Simulation summary

- silicon carbide (space group F-43m), P_C at the (111) CTB, rotational twin, charge state +1: r2SCAN (remark: not checked against measurements) dopant segregation energy at the site closest to the fault plane, taken from the side of the polar fault with the lower dopant energy, negative values meaning segregation is favored 0.041 eV, dopant segregation energy at the most favorable site near the fault, taken from the side of the polar fault with the lower dopant energy, negative values meaning segregation is favored -0.031 eV
- single H-for-Si substitution 0.6 Å under the mixed Co–Si termination of CoSi(100), H sits at the side of the vacancy, whose formation is included: BEEF-vdW on rescaled rev-vdW-DF2 geometries (remark: the same calculation in rev-vdW-DF2 missed its lab check on pure metals) energy of segregation from the corresponding site 4.4 Å deep to this site (negative if favorable) -0.29 eV
- ruthenium (space group P6_3/mmc), vacant Ru site at the coherent twin boundary lying on the (10-12) plane: r2SCAN (remark: not checked against measurements; the reference site may not be converged) segregation energy E_seg at the fault-plane site with the smaller atomic volume, negative if segregation is favourable -1.126 eV
- Cu (space group Fm-3m), Al on Cu's site at the extrinsic stacking fault on (111): RPBE on r2SCAN geometries (remark: not checked against measurements) segregation energy at the site closest to the fault plane (negative = bound) -0.032 eV, ΔE_seg (most favorable site near the fault, negative = segregation favored) -0.040 eV